We ran HSE on H at an interstitial site in amorphous InGaZnO$_{4}$ formed by cooling at 270 K/ps (sample-averaged, Fermi level at the conduction band minimum (n-type limit), ½H$_{2}$ reference) (remark: a learned potential made the glass; the activation energy is too high, to judge by measurements) and found that its E$_{f}$ + E$_{m}$ (lowest formation energy, long-range migration barrier), q = +1 is 0.26 eV. When H interstitial in amorphous In-Ga-O (In:Ga = 1:2) (180-atom model no. 6, E$_{F}$ = E$_{CBM}$, chemical potential from ½H$_{2}$) is calculated with HSE06 (relaxed in HSE06) (remark: a learned potential made the glass; the activation energy is too high, to judge by measurements), the E$_{f}$ + E$_{m}$ (lowest formation energy, long-range migration barrier), q = +1 is 0.55 eV. When V_O in amorphous In-Ga-O (In:Ga = 1:1 at. ratio) (180-atom model no. 2, E$_{F}$ = E$_{CBM}$, chemical potential from ½O$_{2}$) is calculated with HSE06 (relaxed in HSE06) (remark: a learned potential made the glass; not checked against measurements; corrected for the glass's own relaxation), the E$_{f}$ + E$_{m}$ (lowest formation energy, long-range migration barrier), q = +2 is 3.44 eV.